Calculations on the band of the O-H stretch of hydrogen-bonded OH bonded to Hf (one mode per cell) at the reacting site before the step O-Hf(C5H5)(NMe2)(OH)* + H2O → O-Hf(C5H5)(OH)2* + HNMe2 (earlier: HfCp(NMe2)3 binds at O-H and loses NMe2 as HNMe2, then H2O replaces the grafted group's NMe2 with OH, releasing HNMe2) on α-cristobalite SiO2(101) surface with 4.9 single silanol groups per nm² (in-plane cell area of 1.6 nm²) with rev-vdW-DF2 (remark: not checked against measurements) yield an integrated IR absorption intensity per cell, polarised along the surface normal of 9.5 km/mol.
Calculations on the band of the symmetric Si-Cl stretch of Cl bonded to Si (mixed with the Ge-Si stretch of Si bonded to three Cl and Ge; the higher in wavenumber of 2 such; one mode per cell) at the reacting site after the step SiHCl3(g) → SiCl3* + H* (at the two atoms of one dimer (bare Si and bare Ge)) on bare Si(001)-2×1 (in-plane cell area of 2.4 nm²) with PBEsol (remark: not checked against measurements; the product may have lower forms) yield an integrated IR absorption intensity per cell, polarised along the surface normal of 29 km/mol.
With PBEsol, we obtain for the band of the antisymmetric N-H stretch of weakly hydrogen-bonded NH2 bonded to Si (one mode per cell) at the reacting site after the step N-H* + Hf(NMe2)4 → N-Hf(NMe2)3* + HNMe2 on β-Si3N4(0001) functionalized with NH2 at 6.0/nm² and NH at 6.0/nm² (in-plane cell area of 1.5 nm²) (remark: not checked against measurements; the product may have lower forms) an integrated IR absorption intensity per cell, polarised along the surface normal of 0.4 km/mol.